Formula, Case, Functional, Mean in-plane Young's modulus of the sheet [N/m]
MoSeTe, 2D form, DFT-PBE, 90.52
InGaSe2, sheet, DFT-PBE, 53.58
LiBr, 2D form, PET-OMat-S (machine-learned potential), 11.57
SnS2, sheet, DFT-PBE, 66.09
TlGeTe, 2D form, DFT-PBE, 60.70
Pb2NBr, 2D form, DFT-PBE, 35.55
MoS2, 2D form, Stillinger-Weber (force field), 97.74
Bi2Te3, sheet, DFT-r2SCAN, 55.71
PbI2, 2D form, PET-OMAD-S (machine-learned potential), 10.25
InTe, 2D form, DFT-PBE, 39.89
Ge2Sc2S5, 2D form, DFT-PBEsol, 152.9
Pb2SSe, sheet, DFT-PBEsol, 48.91